Simulation summary

a free-standing (100) film of 8 cation layers cut from polar orthorhombic (Pca21) HfO2, polar axis c, with 2 × (O replaced by 2 F) on each face per 25 Å² cell by one-shot HSE06 on r2SCAN+rVV10 orbitals and geometries (remark: this method missed its lab check; the k-mesh can miss a band edge) => bulk-referenced ionization potential (average of the two surfaces) 10.22 eV
vacuum-separated Hf0.5Zr0.5O2 (100) slab containing 6 cation planes and constructed from the non-centrosymmetric orthorhombic structure (space group Pca2_1), [001] polar axis, Hf and Zr on alternating atomic planes, HF adsorbed on both surfaces at 1 per 26 Å² each by one-shot HSE06 on r2SCAN+rVV10 orbitals and geometries (remark: this method missed its lab check; sensitive to the arrangement of H; the k-mesh can miss a band edge) => bulk-referenced IP on the positive side of the polarization 8.66 eV, ionisation energy from the bulk band edge (polarisation's negative face) 8.87 eV
unsupported (011) nanosheet comprising 8 cationic layers of m-ZrO2 (P21/c), double-sided H2O adsorption, 3 per side per 38 Å² cell by one-shot HSE06 on r2SCAN+rVV10 orbitals and geometries (remark: not checked against measurements; sensitive to the arrangement of H; the k-mesh can miss a band edge) => VBM depth below the mean vacuum level of the two faces 6.80 eV, mean of the top- and bottom-surface EAs 1.23 eV, calculated band gap (counting any surface states) 5.6 eV
a free-standing (110) film of 4 cation layers cut from rutile (P42/mnm) TiO2, 2×1 cell, with 5 H2O taken up on each face per 38 Å² cell by one-shot HSE06 on r2SCAN+rVV10 orbitals and geometries (remark: this method missed its lab check; some molecules are loosely bound and turn easily; sensitive to the arrangement of H; the k-mesh can miss a band edge) => bulk-referenced ionization potential (average of the two surfaces) 7.32 eV